First-principles data

a single Mo adatom on one layer of pseudomorphic Ru on Cu(111) / GGA-PBEsol (remark: the same calculation in r2SCAN+rVV10 missed its lab check on metal adatoms; the adatom is partly embedded, or the surface buckles under it; the added element's arrangement is assumed) / adatom adsorption energy, E_ads = E(slab+atom) − E(slab) − E(atom): -7.097 eV